beryllium zinc telluride (BeZnTe2) in P3m1, trigonal; DFT (PBEsol); long-wavelength index of refraction (isotropic average): 2.840
lithium niobate-type MgTiO3; DFT (PBEsol); long-wavelength index of refraction (isotropic average): 2.271; ne − no: -0.110; vs expt.: MgTiO3 (geikielite (hexagonal), R-3): refractive index 2.19 (mean index)
CdCN2 in I-42d, tetragonal, on the lattice of ZnCN2; GAM; long-wavelength index of refraction (isotropic average): 1.998; ne − no: 0.358
Ca3NF3 in Pm-3m, cubic; DFT (PBEsol); long-wavelength index of refraction (isotropic average): 1.854; ne − no: 0.000
HfGe4SiN8 in R3m; DFT (PBEsol); long-wavelength index of refraction (isotropic average): 2.746
Al4PAs3 in P3m1; DFT (PBEsol); long-wavelength index of refraction (isotropic average): 3.035
SnHfSi2O8 in Cmmm, orthorhombic; DFT (PBEsol); long-wavelength index of refraction (isotropic average): 2.050
ordered HgIn0.5Al0.5I2 in P1, triclinic; DFT (PBEsol); long-wavelength index of refraction (isotropic average): 2.598
ordered Mg0.125Cd0.25Zn0.625S in P3m1, trigonal; DFT (PBEsol); long-wavelength index of refraction (isotropic average): 2.418
Al2B4N5P in R3, rhombohedral; DFT (PBEsol); long-wavelength index of refraction (isotropic average): 2.409
CuInSiS4 in I-4, tetragonal; DFT (PBEsol); long-wavelength index of refraction (isotropic average): 2.688
magnesium vanadium oxide (MgV2O6) in C2/m, monoclinic, -1.2% uniaxial strain along [100]; r2SCAN meta-GGA; long-wavelength index of refraction (isotropic average): 1.982
Hf2N2Se in P6_3/mmc, hexagonal; DFT (PBEsol); long-wavelength index of refraction (isotropic average): 3.116
calcium tin selenide (CaSn2Se3) in Immm, orthorhombic, +1.5% shear strain between [001] and [010]; r2SCAN meta-GGA (remark: doubtful); long-wavelength index of refraction (isotropic average): 3.976
LiLaNI in R3m, rhombohedral; DFT (PBEsol); long-wavelength index of refraction (isotropic average): 2.469; ne − no: -0.305
sodium lanthanum telluride (NaLaTe2) in R-3m, rhombohedral; DFT (PBEsol); long-wavelength index of refraction (isotropic average): 2.724; ne − no: -0.336
CaSnTeO6 in P312, trigonal; DFT (PBEsol); long-wavelength index of refraction (isotropic average): 1.912; ne − no: -0.193
magnesium gallium telluride (MgGa2Te4) in I-4, tetragonal; DFT (PBEsol); long-wavelength index of refraction (isotropic average): 3.047
niobium selenide (Nb2Se5) in Fdd2, orthorhombic; r2SCAN meta-GGA (remark: doubtful); long-wavelength index of refraction (isotropic average): 2.700
SrLaNO in R3m, rhombohedral; DFT (PBEsol); long-wavelength index of refraction (isotropic average): 2.479
Na5AuO2Te in P4/mmm, tetragonal; DFT (PBEsol); long-wavelength index of refraction (isotropic average): 1.972
strontium calcium arsenide (SrCa2As2) in P-3m1, trigonal; DFT (PBEsol); long-wavelength index of refraction (isotropic average): 2.738
cadmium aluminum telluride (CdAl2Te4) in P-42m, tetragonal; DFT (PBEsol); long-wavelength index of refraction (isotropic average): 2.911
Rb2ThAu2S4 in C2/m; DFT (PBEsol) (remark: doubtful); long-wavelength index of refraction (isotropic average): 2.590
ordered BeSe0.5Te0.5 in I-42d, tetragonal; DFT (PBEsol); long-wavelength index of refraction (isotropic average): 2.638; ne − no: 0.004
barium gallium niobium oxide (Ba2GaNbO6) in Fm-3m, cubic; DFT (PBEsol); long-wavelength index of refraction (isotropic average): 2.261; ne − no: 0.000
magnesium cadmium zinc selenide (MgCd4ZnSe6) in P3m1, trigonal; DFT (PBEsol) (remark: doubtful: two programs disagree under PBEsol); long-wavelength index of refraction (isotropic average): 2.660
barium titanium tin oxide (Ba3TiSn2O9) in P-3m1, trigonal; DFT (PBEsol); long-wavelength index of refraction (isotropic average): 2.272; ne − no: -0.009
GaAsS4 in I-4; DFT (PBEsol); long-wavelength index of refraction (isotropic average): 2.531
NaLiSeO4 in I-4, tetragonal; DFT (PBEsol); long-wavelength index of refraction (isotropic average): 1.538; ne − no: 0.011
Sc2ZnO4 in R3m; DFT (PBEsol); long-wavelength index of refraction (isotropic average): 2.133; ne − no: -0.047
cesium bismuth oxide (Cs2Bi2O5) in P1, triclinic, -1.5% uniaxial strain along [100]; r2SCAN meta-GGA; long-wavelength index of refraction (isotropic average): 1.905